Computed values

| Formula | Symmetry | Functional | Calculated band gap [eV] |
|---|---|---|---|
| BaFe<sub>2</sub>LaO<sub>6</sub> | P4/mmm, No. 123 | HSE06 hybrid DFT | 0.00 |
| Ca3Sn2S7 | P63 | r²SCAN+rVV10 | 1.83 |
| RbTcH2Cl8 | P-1 | HSE06 hybrid DFT | 0.74 |
| La<sub>3</sub>N<sub>6</sub>NpSr<sub>2</sub> | C2/m, No. 12 | HSE06 hybrid DFT | 1.39 |
| K<sub>2</sub>NaO<sub>5</sub>Pu | Immm, No. 71 | HSE06 hybrid DFT | 3.19 |
| C<sub>13</sub>H<sub>13</sub>N<sub>3</sub>O<sub>2</sub> | P2<sub>1</sub>, No. 4 | HSE06 hybrid DFT | 4.76 |
| AsCs<sub>4</sub>H | C2/c, No. 15 | r²SCAN+rVV10 | 0.93 |
| IrRuScZr | F-43m, No. 216 | r2SCAN meta-GGA | 0.00 |
| Ba3FeUSe6 | R-3c | HSE06 hybrid DFT | 1.90 |
| GaMg<sub>5</sub>Pd<sub>6</sub> | Immm, No. 71 | r2SCAN meta-GGA | 0.00 |
| Ra2CuO3 | Immm | HSE06 hybrid DFT | 2.50 |
| PbPtO4 | C2/m | HSE06 hybrid DFT | 2.27 |